Simulation summary

With PBEsol+SOC, we obtain for a Cl-on-O substitution (next to 1 Cu and 2 Mo) in CuMoO<sub>4</sub>-III (12.5% Cl-doped) (remark: not the ground state) a total spin magnetic moment of the cell of 0.994 μ_B, a largest atomic spin magnetic moment of 0.425 μ_B and a magnitude of the largest atomic orbital magnetic moment of 0.069 μ_B.
Calculations on BaAu3Si in R3m with r²SCAN yield a length of lattice vector a of 6.801 Å, a c-axis lattice parameter of 8.736 Å, a density of 10.77 g/cm3, a ⟨d<sub>NN</sub>⟩ of 2.627 Å and a separation of the closest pair of atoms of 2.428 Å.
With HSE, we obtain for Pd<sub>8</sub>Ga<sub>2</sub>Ge in Immm (remark: doubtful: it includes the strain energy of another functional's geometry) a formation energy of -0.6 eV atom⁻¹.
Calculations on the neutral Mg vacancy (next to 3 Ag, 1 Ga and 10 Mg) in Mg<sub>6</sub>Ag<sub>2</sub>Ga in P-3m1 (36-atom host supercell) with AM05 yield an average DOS within approximately ±0.4 eV of the Fermi level of 0.315 states/eV per atom.
With r²SCAN, we obtain for the (11-20) facet of ScZrSnC in P-6m2 (slab thickness = 6.7 Å) an average DOS within approximately ±0.2 eV of the Fermi level of 0.572 states/eV per atom.
Calculations on Rh<sub>3</sub>NiZn<sub>4</sub> in P4/mmm with optB86b-vdW yield an average DOS within approximately ±0.4 eV of the Fermi level of 0.635 states/eV per atom.
With HSE12s, we obtain for the (110) facet of CrZn<sub>4</sub> in I4/m (slab thickness = 4.2 Å) a total magnetic moment per atom of 0.7 Bohr magnetons per atom.
Calculations on TiTa<sub>2</sub>NbC<sub>4</sub> in P4/mmm with GGA-PBEsol yield a lowest optical phonon frequency at Γ (imaginary shown as negative) of 116.1 cm-1.
With PET-OMat-S (machine-learned potential), we obtain for NbRuNiAl in I-4m2 a formation energy of -0.4 eV atom⁻¹.
With SOGGA, we obtain for an As-on-Fe substitution in FeSn<sub>2</sub> in Fmmm (1 of 12 replaced) an average DOS within approximately ±0.4 eV of the Fermi level of 0.674 states/eV per atom, a DOS spin polarization near E<sub>F</sub> of 1.72 %, a total spin magnetic moment of the cell of 1.784 μ_B and a largest atomic spin magnetic moment of 2.090 μ_B.
With DFT-LDA, we obtain for the neutral O vacancy (2-fold site) in a sheet of CuSO<sub>4</sub> (24-atom host supercell) (remark: doubtful) an electron affinity of 7.2 eV.
Calculations on a (11-20) slab of PbTe (~11 Å thick) with HSE yield a calculated minimum direct energy gap of 0.172 eV.
With GGA-PBEsol, we obtain for La3AuAl3Si2 in P-62m a cell volume per atom of 22 Å3/atom.
With DD-r²SCANH, we obtain for a Ta-on-vanadium substitution (site 2 of 2) in YInV<sub>2</sub>O<sub>8</sub> in I-4m2 (1 of 6 replaced) a calculated widest gap in the density of states around E<sub>F</sub> of 5.270 eV and a calculated HOMO-LUMO energy gap ΔE<sub>HL</sub> of 5.270 eV.
With r²SCAN, we obtain for a Ge-on-C substitution (4-fold site) in Zr<sub>2</sub>Al<sub>2</sub>Si<sub>2</sub>C<sub>5</sub> in R-3m (1 of 15 replaced) an average DOS within approximately ±0.4 eV of the Fermi level of 0.169 states/eV per atom.
Calculations on a vanadium-on-Y substitution (site 1 of 2) in cubic Y<sub>2</sub>O<sub>3</sub> (1 of 16 replaced) with vdW-DF-cx+U yield a total spin magnetic moment of the cell of 2.001 μ_B and a largest atomic spin magnetic moment of 1.962 μ_B.
Calculations on the neutral B vacancy in InAlB<sub>2</sub>N<sub>4</sub> in Pmm2 (32-atom host supercell, chemical potentials taken from the elemental phases) with GGA-PBEsol (remark: doubtful) yield an E<sub>form</sub> of 5.1 eV.
With r²SCAN, we obtain for SrAu2SnS4 in I222 a harmonic average of the effective mass of holes over crystal directions of 0.674 m0, a G<sub>VRH</sub> of 6.42 GPa, a Hill-averaged Young's modulus of 17.88 GPa, an isotropic Poisson ratio (VRH) of 0.391, a speed of sound (longitudinal, polycrystalline) of 2.480 km s⁻¹ and a v<sub>t</sub> (polycrystal) of 1.048 km s⁻¹.
With N12-SX, we obtain for the (001) facet of ordered Sr<sub>0.8</sub>Ca<sub>0.2</sub>O in I4/m (slab thickness = 7.6 Å) a calculated minimum direct energy gap of 3.318 eV.
With MACE-MPA-0 (machine-learned potential), we obtain for a Ga-on-Cu substitution in Cu<sub>3</sub>Sn in P6<sub>3</sub>/mmc (1 of 18 replaced) a ΔE<sub>sub</sub> of 0.3 eV.
Calculations on the (10-10) surface of CoAl6Ge2 in P-62m (5.7 Å film) with r²SCAN (remark: doubtful) yield an electron work function of 4.3 eV.
With MACE-MPA-0 (machine-learned potential), we obtain for the (110) facet of MgZr<sub>4</sub>Cu in P4/mmm (slab thickness = 8.8 Å) a surface energy γ of 1.4 J/m^2.
With r²SCAN, we obtain for Fe substituting for Pt (site 1 of 3) in Pt3Si in C2/m (16.7% Fe) (remark: doubtful: this method may have relaxed the cell to another structure than the given one) an average DOS within approximately ±0.4 eV of the Fermi level of 0.476 states/eV per atom, a DOS spin polarization near E<sub>F</sub> of -30.02 %, a total spin magnetic moment of the cell of 3.04 μ_B and a largest atomic spin magnetic moment of 3.041 μ_B.
Calculations on MnB<sub>2</sub>GeO<sub>6</sub> in R-3 with GGA-PBEsol yield a largest atomic spin magnetic moment of 4.361 μ_B.
Calculations on La<sub>2</sub>PdSi<sub>3</sub> in Fmmm with r²SCAN+SOC yield an average DOS within approximately ±0.4 eV of the Fermi level of 0.435 states/eV per atom.
Calculations on the neutral O vacancy in CaBi<sub>2</sub>O<sub>6</sub> in P-31m (27-atom host supercell) with LAK yield a calculated widest gap in the density of states around E<sub>F</sub> of 1.264 eV and a calculated HOMO-LUMO energy gap ΔE<sub>HL</sub> of 1.264 eV.
With DFT-LDA, we obtain for the (110) facet of HfSnS<sub>3</sub>Se in Imm2 (slab thickness = 5.2 Å) an electron affinity of 4.9 eV.
With DFT-LDA, we obtain for the (10-10) facet of Fe<sub>3</sub>Al<sub>2</sub>Si in P6<sub>3</sub>/mmc (slab thickness = 4.1 Å) (remark: doubtful: it includes the strain energy of another functional's geometry) a surface energy γ of 2.6 J/m^2.
Calculations on the (10-10) surface of Ag2V3S6Se in P-62m (4.7 Å film) with SevenNet-0 (machine-learned potential) yield a surface energy γ of 0.7 J/m^2.
With HISS, we obtain for the (11-20) facet of ZnAlPS in R3m (slab thickness = 17.2 Å) a calculated energy gap of 3.0 eV.
Calculations on ZrCu3 in P63/mmc with EAM (force field) yield a cell volume per atom of 15 Å3/atom.
With SevenNet-l3i5+D3(BJ) (machine-learned potential), we obtain for a F-on-N substitution in InN in F-43m (1 of 16 replaced) a ΔE<sub>sub</sub> of -2.4 eV.